DFT results

compound  space group  functional  result  experimental value
BiAl2As  I-42d  AFQMC on cohesion (with the RPA's size correction)  cohesive energy by AFQMC 3.47 eV per atom; share of the cohesive energy that comes from correlation 47.3 %  -
CsPrZnTe3  Cmcm  HSE06+D3  density 5.63 g/cm³; energy above competing phases 3 meV/atom  density 5.379 g/cm³ (orthorhombic, 153 K, calculated from X-ray cell)